Calculated properties

1. Cu (111), bare, reaction Si2Cl6 → Si2Cl5* + Cl* at a full inhibitor layer of aniline (bound by aniline → C6H6N* + ½ H2; 5.4 per nm²), less one molecule per cell,, 1.48 nm² cell: r2SCAN+rVV10 (remark: an unconfirmed saddle; the inhibitors move aside, over an unknown barrier) reacting Si-Cl distance at the transition state (shorter of two) 2.02 Å, reacting Si-Cl distance at the transition state (longer of two) 2.56 Å, reacting Si-Cu distance at the transition state 3.98 Å, reacting Cl-Cu distance at the transition state 2.95 Å
2. a-HfO2 with an OH site density of 6.7 sites/nm², tetrakis(dimethylamido)hafnium adsorbed on a full inhibitor layer of 1-hexyne (bound by BuCCH + OH* → C6H9* + H2O; 5.0 per nm²), less one molecule per cell,, 1.19 nm² cell: HSE06-D3(BJ)//r2SCAN+rVV10 (remark: not checked against measurements; one patch of a glass that a learned potential made) molecular adsorption energy (negative if bound) -0.83 eV
3. bare TiN(100) surface, reaction Mo(CO)6 → Mo(CO)5* + CO*, 1.16 nm² cell: rev-vdW-DF2//r2SCAN+rVV10 (remark: not checked against measurements) reaction energy (from the separated reactants to the adsorbed products, with the surface annealed) -1.81 eV
4. hydrogen-passivated Si0.5Ge0.5(100)-(2×1) surface with a single H on every dimer atom, reaction Si-H* + SiCl4 → Si-Cl* + SiHCl3, 1.22 nm² cell: r2SCAN+rVV10 (remark: not checked against measurements; one random arrangement of the alloy) reaction energy (from the separated reactants to the adsorbed products) -0.40 eV, reaction energy (from the separated reactants to the separated products) -0.08 eV, desorption energy of the gaseous product 0.32 eV
5. W (110), bare, reaction Hf(NMe2)4 → C8H23HfN4* + H* (by C-H scission; Hf(NMe2)4 = tetrakis(dimethylamido)hafnium) at a full inhibitor layer of benzoic acid (bound by PhCOOH → C7H5O2* + ½ H2; 2.0 per nm²), less one molecule per cell,, 1.48 nm² cell, gas at 10 Pa: transition-state theory on optB88-vdW//r2SCAN+rVV10 (remark: not checked against measurements; with estimated vibrations) Arrhenius activation energy of the reaction from the adsorbed state (250 °C) 0.33 eV, log10 of the rate constant of the reaction from the adsorbed state in s⁻¹ (250 °C) 9.9, log10 of the reverse rate constant in s⁻¹ (250 °C) 8.0, log10 of the reaction probability per collision (250 °C) 0.0
6. SiO2 (amorphous, dried, strained exposed Si, 1.4 free OH/nm²), reaction Ru(EtCp)2 → RuC14H17* + H* (Ru(EtCp)2 = bis(ethylcyclopentadienyl)ruthenium) at a full inhibitor layer of aniline (bound by aniline → C6H6N* + H*; 1.4 per nm²), less one molecule per cell,, 1.45 nm² cell, gas at 10 Pa: transition-state theory on rev-vdW-DF2//r2SCAN+rVV10 (remark: not checked against measurements; an unconfirmed saddle; crowded by its periodic images; one patch of a glass that a learned potential made; the slab has a lower form; with estimated vibrations) Arrhenius activation energy of the reaction from the adsorbed state (250 °C) 0.67 eV, log10 of the rate constant of the reaction from the adsorbed state in s⁻¹ (250 °C) 4.6
7. Ru (0001), bare, reaction HfCl4 → HfCl3* + Cl* at a full inhibitor layer of benzenethiol (bound by PhSH → C6H5S* + ½ H2; 1.9 per nm²), less one molecule per cell,, 1.57 nm² cell: r2SCAN+rVV10 reacting Hf-Cl distance at the transition state 2.98 Å, reacting Hf-Ru distance at the transition state 2.97 Å, reacting Cl-Ru distance at the transition state 2.87 Å